V_O–N complex near the a-HfO2/a-In2O3 interface, 0.0 Å into the amorphous HfO2 from interface 1 | HISS (remark: one site in one model; the defect moves or rebonds away from this site; includes a wider rearrangement of the stack; the same calculation in HSE06 missed its lab check) | +4/+3 CTL referenced to the VBM of amorphous In2O3: 2.17 eV